First-principles data

Cs2RbI3 [Immm] was studied in the Bethe-Salpeter equation (on r2SCAN's bands), where its binding energy of the lowest singlet exciton by the Bethe-Salpeter equation equals 0.761 eV, its height of the first bright exciton above the lowest singlet equals 0.000 meV, its separation of the lowest singlet from the first that isn't dark equals 0.000 meV, its total oscillator strength of the first bright exciton equals 1.93 per nm³ and its best-polarised oscillator strength of the first bright exciton equals 5.8 per nm³.

Within the Bethe-Salpeter equation (on r2SCAN's bands), BeCl2 [I-43m] (gap: G0W0) is found to have a binding energy of the lowest singlet exciton by the Bethe-Salpeter equation of 1.671 eV, a height of the first bright exciton above the lowest singlet of 346 meV, a separation of the lowest singlet from the first that isn't dark of 62 meV and a height of the lowest singlet exciton above the lowest triplet of 247.9 meV.

RbAuF4 [I4/mcm] was studied in the Bethe-Salpeter equation (on r2SCAN's bands), where its binding energy of the lowest singlet exciton by the Bethe-Salpeter equation equals 4.676 eV and its height of the lowest singlet exciton above the lowest triplet equals 478.9 meV.

Within the Bethe-Salpeter equation (on r2SCAN's bands), CsPbBr3 [C2/m] is found to have a binding energy of the lowest singlet exciton by the Bethe-Salpeter equation of 0.569 eV, a separation of the lowest singlet from the first that isn't dark of 0.000 meV and a height of the lowest singlet exciton above the lowest triplet of 371.9 meV. Measurements on CsPbBr3 (Pnma) find an exciton binding energy of 40 meV (bulk, approximate).

Cs2LiScI6 [Fm-3m] was studied in the Bethe-Salpeter equation (on r2SCAN's bands), where its binding energy of the lowest singlet exciton by the Bethe-Salpeter equation equals 0.904 eV, its height of the first bright exciton above the lowest singlet equals 387 meV, its separation of the lowest singlet from the first that isn't dark equals 387 meV, its total oscillator strength of the first bright exciton equals 1.75 per nm³, its best-polarised oscillator strength of the first bright exciton equals 1.7 per nm³ and its height of the lowest singlet exciton above the lowest triplet equals 82.7 meV.

K3BP2 [Immm] (gap: HSE06) was studied in the Bethe-Salpeter equation (on r2SCAN's bands), where its binding energy of the lowest singlet exciton by the Bethe-Salpeter equation equals 0.937 eV, its height of the first bright exciton above the lowest singlet equals 605 meV, its total oscillator strength of the first bright exciton equals 2.19 per nm³, its best-polarised oscillator strength of the first bright exciton equals 6.6 per nm³ and its height of the lowest singlet exciton above the lowest triplet equals 289.2 meV.

Cs2NbOBr5 [I4mm] (gap: G0W0) was studied in the Bethe-Salpeter equation (on r2SCAN's bands), where its binding energy of the lowest singlet exciton by the Bethe-Salpeter equation equals 1.347 eV, its height of the first bright exciton above the lowest singlet equals 562 meV, its separation of the lowest singlet from the first that isn't dark equals 0.000 meV, its total oscillator strength of the first bright exciton equals 0.58 per nm³, its best-polarised oscillator strength of the first bright exciton equals 0.9 per nm³ and its height of the lowest singlet exciton above the lowest triplet equals 129.2 meV.

γ-LiBO2 was studied in the Bethe-Salpeter equation (on r2SCAN's bands), where its binding energy of the lowest singlet exciton by the Bethe-Salpeter equation equals 0.669 eV, its height of the first bright exciton above the lowest singlet equals 571 meV and its height of the lowest singlet exciton above the lowest triplet equals 73.0 meV.